DFT results

DFT (r2SCAN) gives PaNpF9 (P422, tetragonal) a formation enthalpy of -4.0 eV atom⁻¹.